Calculated properties

## 4H-carborundum in P6_3mc, v_{Si}-mediated Se_{Si} diffusion, path: the lowest for long-range travel within one plane, charge -2
r2SCAN meta-GGA results
remark: not checked against measurements
diffusion barrier: 5.15 eV

## rutile SnO2 in P42/mnm, Na migration by the interstitial mechanism, path: the lowest for long-range travel along one line, charge +1
r2SCAN meta-GGA results
remark: not checked against measurements
diffusion barrier: 0.26 eV
migration volume ΔVm = ∂Em/∂P: 1.1 Å³
biaxial strain sensitivity of the activation energy for migration, (001) plane, tension positive: -29 meV/%
slope of the hopping barrier versus tensile strain for uniaxial loading along [100]: -6 meV/%

## Ir vacancy diffusion along the Σ3(111)[1-10] symmetric tilt grain boundary in CsCl-type IrAl
RPBE results
remark: not checked against measurements
migration barrier along [1-10]: 1.76 eV
migration barrier along [11-2]: 1.76 eV
minimum migration barrier over directions, relative to the bulk value: -2.48 eV
migration barrier in the easiest direction minus the bulk's, plus the segregation energy: -1.40 eV

## Al3Sc in Pm-3m, Ru migration by the vacancy mechanism, on Al's site, paired with a vacancy of Al
RPBE on r2SCAN geometries results
remark: not checked against measurements; activation energies built on it missed their lab check
barrier to long-range 3D migration: 1.82 eV
energy of the highest solute–vacancy exchange transition state above the lowest-energy solute–vacancy pair: 1.82 eV

## the Si adatom on Si/Ti-terminated C49 TiSi2(130), ideal cut, lowest-energy termination
DFT (PBEsol) results
remark: the same calculation in r2SCAN missed its lab check on pure metals' adatoms; a lower path may exist; this ideal face wouldn't be stable in equilibrium
migration barrier across [001]: 0.85 eV

## hexagonal hafnium metal in P6_3/mmc, migration of the ruthenium interstitial
optB86b-vdW on r2SCAN geometries results
remark: not checked against measurements; a lower path may be missing; activation energies built on it missed their lab check
migration energy along [001]: 0.27 eV
barrier to long-range 3D migration: 0.27 eV

## Ti2N in P42/mnm, Si migration by the interstitial mechanism
PBEsol on r2SCAN geometries results
remark: not checked against measurements; a lower, disordered structure isn't counted
migration energy along [001]: 0.17 eV
barrier to long-range 3D migration: 2.46 eV
highest saddle-point energy along the Si diffusion path relative to bulk Si: 3.11 eV
true interstitial energy above the ground-state configuration on a host lattice site: 0.00 eV
direct interstitial hopping barrier (no intermediate substitutional configuration): 0.17 eV

## magnesium monoxide, migration of the fluorine interstitial, path: the lowest for long-range travel, charge -1
DFT (PBEsol) results
remark: not checked against measurements
diffusion barrier: 0.79 eV
migration volume ΔVm = ∂Em/∂P: 2.2 Å³
strain derivative of the migration barrier for biaxial strain in the (001) plane (tensile positive), minimum over orientations: -275 meV/%
rate of change of the diffusion barrier with equibiaxial tensile strain in the (001) plane, highest value over orientations: 93 meV/%
lowest (signed) strain coefficient of the migration energy among orientations, under uniaxial tension along [110]: -177 meV/%
max. dE_m/dε over orientations (uniaxial stress ∥ [110], tensile ε > 0): 44 meV/%